Calculated properties

With DFT-PBEsol, we obtain for Al$_{2}$Ga$_{4}$SbPAs$_{4}$ (C2) an energy of mixing ΔE$_{mix}$ (reference states: Ga$_{2}$AlPAs$_{2}$ and Ga$_{2}$AlSbAs$_{2}$, both in space group C2) of 3.950 meV/atom and a harmonic average of the effective mass of holes over crystal directions of 0.125 m0.